Computed values

D022 TaAl3 [I4/mmm], Ir substituting for Ta, 1 in 9
functional: LDA
density of states within about 0.4 eV of the Fermi level: 0.239 states/eV per atom

GaLuOY6 [#216]
functional: r2SCAN
density of states within about 0.4 eV of the Fermi level: 0.843 states/eV per atom
energy of mixing from Y6Ga2O and Y6Lu2O in the Fm-3m structure: 27.77 meV/atom

AuCaIn [#62]
functional: r2SCAN
density of states within about 0.4 eV of the Fermi level: 0.424 states/eV per atom

ordered Si0.5Ge0.125Sn0.375 [#156], neutral vacant Si site (Va(Si)) (site 3 of 4), 32-atom host supercell
functional: BEEF-vdW
density of states within about 0.4 eV of the Fermi level: 0.141 states/eV per atom